Calculated properties

When Sn3SiGe (Pm, No. 6) is calculated with SCAN, the formation energy is 0.12 eV per atom.

When TaSnS2Se2 (P3m1) is calculated with LDA (remark: doubtful: it includes the strain energy of another functional's geometry), the formation energy is -0.66 eV per atom.